Calculated properties

| formula | symmetry | functional | result |
|---|---|---|---|
| Mn₃ZnC₂ | P6₃/mmc | DFT (r2SCAN) | site moments (Zn) -0.10 μB; site moments (C) -0.22 μB |
| Y₂CoIr₄P₃ | P4̄m2 | DFT (r2SCAN) | states at the Fermi level per eV per atom of its element (Y 4d) 0.29; states at the Fermi level per eV per atom of its element (Co 3d) 1.60; states at the Fermi level per eV per atom of its element (Ir 5d) 0.24; states at the Fermi level per eV per atom of its element (P 3p) 0.14 |
| TlNbB2O6 | Pna21 | DFT (r2SCAN) | bulk modulus 38 GPa |
| BaInF₅ | Immm | DFT (r2SCAN) | hole mass (along c) 0.61 m_e; hole mass (along a) 2.9 m_e |
| CaBiSbO₆ | P3̄1c | DFT (r2SCAN) | mean Bader basin volume (Ca) 12.6 Å³; mean Bader basin volume (Bi) 12.7 Å³; mean Bader basin volume (Sb) 9.1 Å³; mean Bader basin volume (O) 15.3 Å³ |
| SrYPt₄ | F4̄3m | DFT (r2SCAN) | mean Bader basin volume (Sr) 16.0 Å³; mean Bader basin volume (Y) 15.2 Å³; mean Bader basin volume (Pt) 21.0 Å³ |
| BaS₃ | P4̄2₁m | r2SCAN + spin-orbit coupling | valence spin splitting 0.00 meV; conduction spin splitting 0.00 meV |
| YPtAu | Cmcm | DFT (r2SCAN) | field gradient Vzz (Y) 3.98 ×10²¹ V/m²; field gradient's asymmetry (Y) 0.23 |